Calculated properties

At the r²SCAN level, LiNiH3 (space group Pm-3m) (remark: the magnetic order is undecided) shows a site magnetic moment (max.) of 0.43 μB, a Js of 0.00 T, an absolute spin polarisation at the Fermi level of 0.0 % and an energy gain of the FM state over the most stable alternative spin configuration of -3 meV per magnetic atom. According to GGA-PBEsol, löllingite (FeAs2) has a PBEsol-BTE average phonon linewidth normalized by frequency at room temperature of 0.3 %, a κL along the lowest-κL direction (PBEsol, 300 K) of 36.68 W m-1 K-1, a κL,max/κL,min (PBEsol, 300 K) of 1.1, a largest principal value of the PBEsol BTE lattice thermal conductivity tensor at room temperature of 40.81 W m-1 K-1, a PBEsol BTE phonon MFP at 50% thermal conductivity accumulation at room temperature of 50.8 nm and an average lattice thermal conductivity of the isotopically pure crystal at room temperature (BTE, PBEsol) of 38.40 W m-1 K-1.